crystal, symmetry, case, method, remark, surface energy [J/m2], experiment
MgYPt2, P4/mmm, "(110) surface, 7.3 Å film", BLYP, doubtful: it includes the strain energy of another functional's geometry, 0.79, -
monoclinic calcium copper silicide (Ca3Cu4Si2), "C2/m, monoclinic", "(0 1 0) facet, slab thickness = 4.0 Å", PET-OMat-S (machine-learned potential), -, 0.91, -
monoclinic intermetallic Ti3CuGa3, "C2/m, monoclinic", "(0 0 1) facet, slab thickness = 13.4 Å", DFT-HSE06, doubtful: it includes the strain energy of another functional's geometry, 1.84, -
monoclinic aluminum oxide (Al2O3), "P2_1/c, monoclinic", "(0 0 1) facet, slab thickness = 10.1 Å", BLYP, doubtful: it includes the strain energy of another functional's geometry, 1.05, Al2O3 (phase not stated): mean surface energy = 0.905 J/m² (polycrystal)
hexagonal intermetallic LaCuIn, "P-62m, hexagonal", "(10-10) facet, slab thickness = 19.3 Å", BEEF-vdW, doubtful: it includes the strain energy of another functional's geometry, 1.04, -
rhombohedral hafnium gallium nitride (Hf2GaN), "R-3m, rhombohedral", "(11-20) facet, slab thickness = 6.4 Å", BLYP, doubtful: it includes the strain energy of another functional's geometry, 1.51, -
trigonal intermetallic Co2Ni7, "P-31m, trigonal", "(11-20) facet, slab thickness = 8.5 Å", DFT-PBEsol, -, 2.73, -
hexagonal NaBC, "P6_3/mmc, hexagonal", "(11-20) facet, slab thickness = 8.4 Å", optB88-vdW, doubtful: it includes the strain energy of another functional's geometry, 1.69, -
orthorhombic nickel zinc silicide (Ni8ZnSi2), "Immm, orthorhombic", "(0 1 0) facet, slab thickness = 9.3 Å", DFT-PBEsol, -, 2.43, -
monoclinic intermetallic MgZr2, "C2/m, monoclinic", "(10-11) facet, slab thickness = 5.5 Å", DFT-r2SCAN, -, 1.38, -
CsCl-type HfRu, -, "(1 1 0) facet, slab thickness = 18.1 Å", DFT-r2SCAN, -, 2.57, -
orthorhombic intermetallic V3Cu, "Cmmm, orthorhombic", "(0 1 0) facet, slab thickness = 9.7 Å", DFT-PBEsol, -, 2.54, -
tetragonal intermetallic NbNi8, "I4/mmm, tetragonal", "(1 0 0) facet, slab thickness = 15.0 Å", DFT-PBEsol, -, 2.80, -
tetragonal intermetallic BaCaGa, "P4/nmm, tetragonal", "(1 0 1) facet, slab thickness = 17.2 Å", MACE-MPA-0 (machine-learned potential), -, 0.42, -
rhombohedral YAgOSe, "R-3m, rhombohedral", "(11-20) facet, slab thickness = 9.9 Å", SevenNet-l3i5 (machine-learned potential), -, 0.45, -
Sc2Ni6Si, P-3m1, "(0001) surface, 5.3 Å film", SG4, doubtful: it includes the strain energy of another functional's geometry, 1.85, -